DFT results

formula & symmetry & case & functional & remark & result & measured \\
\hline
tetragonal GaRu$_2$W(110) surface & No. 123 & film thickness 4.2 Å & optB88-vdW & - & E$_{vac}$ − E$_F$ 5.05 eV & - \\
orthorhombic La$_4$NiPt$_3$ & No. 25 & neutral missing La atom (VLa) (next to 1 Ni and 6 Pt), 32 atoms/cell & r2SCAN & - & N(E) within ~0.4 eV of E$_F$ 0.685 states/eV per atom & - \\
tetragonal Ru$_2$Ti$_3$(110) surface & No. 123 & film thickness 6.5 Å & HSE06 & - & E$_{vac}$ − E$_F$ 4.47 eV & - \\
Ga6Te2Se3S & Cm & sheet, 2 layers & HSE06+D3(BJ) & - & calculated lowest direct band-gap energy E$_{dir}$ 2.332 eV & - \\
rhombohedral potassium niobate & R3m, No. 160 & rubidium atom occupying a potassium lattice site, 1/7 substitution & r2SCAN & - & a-axis lattice constant 5.693 Å; lattice constant c 7.004 Å; mean dopant–neighbour distance over the 12 closest atoms 2.870 Å; per-atom volume change ΔV/V$_0$ 0.737 % & - \\
rutile IrO$_2$ & - & Nb atom occupying an Ir lattice site (NbIr), substituted fraction x = 1/8 & LDA & doubtful: it includes the strain energy of another functional's geometry & substitution energy -5.23 eV & - \\
La4NiPt3Sn2 & Cm & - & PBEsol & - & E$_{form}$ -0.94 eV atom⁻¹ & - \\
monoclinic F$_3$KOTe & No. 4 & Bi atom occupying a Te lattice site (BiTe), substituted fraction x = 1/4 & HSE06 & doubtful & calculated widest band gap in the vicinity of the Fermi level 3.140 eV & - \\
tetragonal N$_4$NbTa$_2$Zr & No. 99 & Sn atom occupying a Zr lattice site (SnZr), substituted fraction x = 1/4 & r2SCAN & - & substitution energy 6.50 eV & - \\
BaCaZn & - & film with its surfaces parallel to the (100) planes, ~14 Å thick, indexed on the ordered crystal's axes, outermost Ca replaced by Sr & LDA & - & E$_{vac}$ − E$_F$ 1.36 eV & - \\
hexagonal Co$_3$Nb$_2$Ru(10$\bar{1}$0) surface & No. 194 & film thickness 8.2 Å & r2SCAN & - & surface energy σ 2.57 J/m² & - \\
Er1 H3 O3 & P6$_{3}$/m, no. 176 & - & PBEsol & not the ground state & E$_{form}$ -1.92 eV atom⁻¹ & formation enthalpy = -326.8 kcal/mol (298 K) \\
GeLa$_3$N & - & film with its surfaces parallel to the (100) planes, ~10 Å thick, indexed on the ordered crystal's axes, outermost La replaced by Lu & LDA & - & E$_{vac}$ − E$_F$ 2.70 eV & - \\
tetragonal ordered TaW$_{0.8}$Mo$_{0.2}$ & No. 123 & - & r2SCAN+SOC & - & N(E) within ~0.2 eV of E$_F$ 0.700 states/eV per atom & - \\
rhombohedral As$_3$PSc$_8$Se$_4$ & No. 166 & - & PBEsol & - & E$_{form}$ -1.63 eV atom⁻¹ & - \\
orthorhombic HfRuSi(100) surface & No. 62 & film thickness 15.9 Å & PBEsol & - & E$_{vac}$ − E$_F$ 4.77 eV & - \\